Sc$_{2}$Zr$_{2}$SiGe$_{3}$As$_{4}$ (space group Fmm2) by DFT (LDA) -> N(E) within ~0.4 eV of E$_{F}$ 0.529 states/eV per atom
Si$_{3}$Ge$_{2}$Sn (space group P3m1) by DFT-PBEsol -> softest optical mode frequency at q = 0 (negative if unstable) 52.04 cm-1
Mg$_{4}$Zn$_{3}$HgAs$_{4}$ (space group P1) by DFT-PBEsol -> softest optical mode frequency at q = 0 (negative if unstable) 34.43 cm-1
Au$_{4}$Sc (space group I4/m) by DFT-HSE06 -> calculated energy band gap 0.0 eV
wurtzite-derived Mg$_{2}$PN$_{3}$, -1% [001] uniaxial strain by DFT-r2SCAN -> first-shell P bond distance (max.) 1.687 Å, mean ε$_{trans}$ 0.264 %
AgNi5 (space group Cmmm) by DFT (LDA) -> N(E) within ~0.4 eV of E$_{F}$ 1.605 states/eV per atom, electron spin polarization in an energy window around E$_{F}$ -54.46 %, highest spin moment of any atom 0.536 μ_B
KAg3HfSe4 (space group P-43m) by PBEsol+SOC (remark: without LO-TO splitting) -> highest Γ-point phonon frequency 256 cm-1
In$_{3}$GaAl$_{2}$N$_{6}$ (space group P3m1), +1.2% isotropic strain within the (0001) plane by DFT-HSE06 -> out-of-plane strain ε$_{⊥}$ for the (0001) orientation -0.718 %
MnGaSi (space group I4/mmm), -2% biaxial strain in the (001) plane by DFT-PBEsol -> softest optical mode frequency at q = 0 (negative if unstable) 85.90 cm-1
RhCoPd$_{2}$As$_{2}$ (space group P$\bar{4}$m2) by AM05 -> calculated energy band gap 0.0 eV
Fr2AsOCl4F (space group I4mm) by r2SCAN+D3(BJ) -> hole effective mass (harmonic mean over directions) 6.311 m_0
CaInI$_{3}$ (space group Cmcm) by DFT-r2SCAN (remark: without LO-TO splitting) -> highest Γ-point phonon frequency 184 cm-1
Hf$_{2}$GeN (space group P6$_{3}$/mmc), -2.4% isotropic strain within the (0001) plane by DFT-r2SCAN -> volume per atom 15 Å3/atom
RbLiZnF$_{6}$ (space group P312) by DFT-r2SCAN (remark: without LO-TO splitting) -> highest Γ-point phonon frequency 489 cm-1
Zr$_{2}$Zn (space group I4/mmm) by DFT-r2SCAN -> volume per atom 20 Å3/atom
V$_{2}$Si (space group I4/mcm), at the lattice parameters of Mo$_{2}$Si by r2SCAN+SOC -> N(E) within ~0.2 eV of E$_{F}$ 1.088 states/eV per atom
LaCuSi$_{2}$ (space group R$\bar{3}$m) by PET-OMAD-S (machine-learned potential) -> bulk modulus B$_{0}$ 92 GPa
Mg$_{2}$ZnO$_{3}$ (space group P4/nmm) by DFT-HSE06 -> calculated E$_{g}$ (direct) 4.938 eV
PtAu$_{2}$In (space group I$\bar{4}$m2) by r2SCAN+SOC -> N(E) within ~0.2 eV of E$_{F}$ 0.309 states/eV per atom, ⟨v$_{F}$⟩ 9.289 10⁵ m/s
NaTbO$_{2}$ (space group I4$_{1}$/amd), +1% (001) biaxial strain, out-of-plane dimension fixed by DFT-r2SCAN (remark: without LO-TO splitting) -> highest Γ-point phonon frequency 413 cm-1
Ba$_{2}$CaB$_{2}$Se$_{6}$ (space group C2/m) by DFT-PBEsol -> bulk modulus B$_{0}$ 36 GPa
Li$_{2}$ZnPbO$_{4}$ (space group I$\bar{4}$2m) by DFT-PBEsol -> volume per atom 12 Å3/atom
FePt5 (space group Cmmm) by DFT-HSE06 -> volume per atom 15 Å3/atom
CoPdCu (space group Imm2) by DFT (LDA) -> calculated energy band gap 0.0 eV